{"compound": "β-NaLiSO₄", "space_group": "P31c", "method": "r2SCAN with spin–orbit coupling", "energy separation of the spin-split valence bands [meV]": 0.00, "conduction-electron spin splitting [meV]": 0.00}